Calculated properties

Q: What does r2SCAN+rVV10 give for a Cl atom (bonded to 3 Mo of the surface; one of 4 alike) of reacted SnCl4 (split into Sn (on Mo) and 4 × Cl (on Mo)) on adsorbate-free Mo(110) (adsorbed at an areal density of 0.89/nm²) (remark: other products may be lower)?
A: The minimum Cl–Mo bond distance to the substrate is 2.48 angstrom, the longest Cl–Mo bond length to the surface is 2.62 angstrom and the z coordinate relative to the highest non-hydrogen atom of the slab without adsorbate is 1.9 angstrom.